{"formula": "rhombohedral zirconium nitride fluoride", "sg": "No. 166", "xc": "r²SCAN", "rigidity modulus [GPa]": 73.0, "Young's modulus of elasticity [GPa]": 193, "Poisson ratio": 0.33, "mass density [g cm⁻³]": 5.83, "hydrostatic bulk modulus [GPa]": 182, "universal elastic anisotropy (A_U)": 2.4}
{"formula": "Cs5P2I2", "sg": "Cmce", "xc": "r2SCAN+rVV10", "shortest P–P distance [Å]": 2.16, "d_NN(Cs–P) [Å]": 3.59, "d_NN(Cs–I) [Å]": 3.77}
{"formula": "triclinic C₁₄H₁₁Br₂Cu₂N₅", "sg": "No. 2", "xc": "r2SCAN+rVV10 shifted to the HSE06 gap", "n_∞": 2.06, "ε_∞": 4.24, "index of refraction n for 589 nm light": 2.07, "double refraction at long wavelengths": 0.626, "birefringence (λ = 589 nm)": 0.577, "threshold energy for direct absorption of 1 per micrometer [eV]": 1.57}
{"formula": "orthorhombic YNiGaGe₂", "sg": "No. 65", "xc": "r²SCAN", "Fermi-level density of states [per eV per atom]": 0.40}
{"formula": "MgZnV4O10", "sg": "Amm2", "xc": "r2SCAN+U", "stiffness coefficient c11 [GPa]": 173, "stiffness coefficient c12 [GPa]": 112, "stiffness coefficient c13 [GPa]": 59.2, "stiffness coefficient c22 [GPa]": 192, "stiffness coefficient c23 [GPa]": 81.7, "stiffness coefficient c33 [GPa]": 166}
{"formula": "tetragonal SrPdCuSb₂", "sg": "No. 129", "xc": "r²SCAN", "EFG V_zz (Sr) [×10²¹ V/m²]": 2.48, "asymmetry parameter of the electric field gradient at Sr": 0.00, "absolute value of the nuclear quadrupole coupling constant of strontium [MHz]": 18.3, "highest Sr NQR frequency [MHz]": 3.05, "EFG V_zz (Pd) [×10²¹ V/m²]": -4.75, "asymmetry parameter of the electric field gradient at Pd": 0.00}
{"formula": "tetragonal Ca₂LaAu₃", "sg": "No. 123", "xc": "r²SCAN", "CIELAB lightness L*": 82, "CIE 1976 a* coordinate": -1, "CIE 1976 b* coordinate": 33, "C* value in CIELAB color space": 33}
{"formula": "CuCr3(PO4)4", "sg": "Pm", "xc": "r2SCAN+U", "bulk modulus K [GPa]": 84}
{"formula": "triclinic C₄H₇Al₃FN₂O₁₂P₃", "sg": "No. 2", "xc": "r2SCAN+SOC", "VB spin splitting [meV]": 0.00, "spin-splitting parameter α of the valence band [eV Å]": 0.00, "CB spin splitting [meV]": 0.00, "SOC-induced spin-splitting parameter α (conduction band) [eV Å]": 0.00}
{"formula": "tetragonal MgFeRhO₄", "sg": "No. 91", "xc": "r2SCAN+U shifted to the HSE06 gap", "threshold energy for direct absorption of 1 per micrometer [eV]": 2.81, "calculated offset of the absorption onset above the band gap [eV]": 0.06, "threshold energy for direct absorption of 10 per micrometer [eV]": 3.06, "direct optical absorption coefficient α at λ = 589 nm [per μm]": 0.00, "maximum theoretical PV efficiency for a 0.5-micrometer-thick absorber (direct absorption only) [%]": 6.9}
{"formula": "orthorhombic MnWN₂", "sg": "No. 57", "xc": "HSE06", "calculated minimum direct energy gap [eV]": 1.83, "calculated band gap in the presence of spin-orbit coupling [eV]": 1.09}
{"formula": "orthorhombic La₄PrN₅", "sg": "No. 71", "xc": "r2SCAN shifted to the HSE06 gap", "n_∞": 3.27, "ε_∞": 10.7, "index of refraction n for 589 nm light": 2.65, "double refraction at long wavelengths": 0.015, "birefringence (λ = 589 nm)": 0.005, "threshold energy for direct absorption of 1 per micrometer [eV]": 0.87}
{"formula": "tetragonal SrCaMg", "sg": "No. 129", "xc": "r²SCAN", "d_NN(Ca–Mg) [Å]": 3.47, "d_NN(Sr–Mg) [Å]": 3.69}
{"formula": "tetragonal Ca₂Pd₂Cu₄P₅", "sg": "No. 139", "xc": "r²SCAN", "CIELAB lightness L*": 67, "CIE 1976 a* coordinate": -3, "CIE 1976 b* coordinate": -4, "C* value in CIELAB color space": 5}
{"formula": "monoclinic Y₆Te₅Se", "sg": "No. 12", "xc": "r2SCAN+rVV10", "centre of gravity of the occupied Se 4p states with respect to the Fermi energy [eV]": -5.48}
{"formula": "orthorhombic La₂Ga₅Al₃", "sg": "No. 72", "xc": "r²SCAN", "CIELAB lightness L*": 83, "CIE 1976 a* coordinate": 1, "CIE 1976 b* coordinate": -1, "C* value in CIELAB color space": 1}